{"compound": "HfZrV₁₀", "space_group": "C2/m", "method": "DFT (r2SCAN)", "smallest first-neighbour distance of zirconium [Å]": 2.726, "maximum distance from Zr to its first-shell neighbors [Å]": 3.123}